First-principles data

[r2SCAN] Mg3Pd2Al [Fd-3m]: nearest-neighbour Pd–Al distance = 2.59 Å, nearest-neighbour Mg–Pd distance = 2.74 Å
[r2SCAN] ZnTa4C2As [P-6m2, no. 187]: nearest-neighbour Ta–C distance = 2.18 Å, nearest-neighbour Ta–As distance = 2.63 Å, nearest-neighbour Ta–Zn distance = 2.83 Å
[r2SCAN] RhSn4 intermetallic [Ccce, no. 68]: L* value = 83, a* (CIELAB colour) = 0.00, CIELAB b* (+ yellow, − blue) = -1, chroma C* = 1
[r2SCAN] GdLa2SbO7 [Imma, no. 74], antimony-121 Mössbauer spectra: Sb Mössbauer isomer shift with respect to InSb = 7.95 mm/s, quadrupole coupling eQV_zz at the Sb site = -4.57 mm/s, electric field gradient Vzz at Sb = 10.4 ×10²¹ V/m², quadrupole asymmetry parameter for antimony = 0.36
[r2SCAN] PdZn8 intermetallic [I4/mmm, no. 139]: average net Bader charge per Pd atom = -0.63 e, average net Bader charge per Zn atom = 0.08 e
[r2SCAN] CaNi2Zn3 intermetallic [P6/mmm, no. 191]: hyperbolic spectral bandwidth Δ(ħω) = 0.00 eV, average interband ε₂ between 800 and 2500 nm = 29
[r2SCAN] barium strontium rhenium nitride Ba2SrRe2N6 [C2/m, no. 12]: E_above_hull = 0.0 meV atom⁻¹, cohesion energy = 5.37 eV per atom, ρ = 6.35 g/cm³, formation energy with SOC = -0.837 eV per atom
[r2SCAN] gadolinium cobalt silicide GdCoSi2 [Cmcm, no. 63]: volume dependence of the magnetic moment, ∂ln m/∂ln V = 0.26, bulk modulus = 128 GPa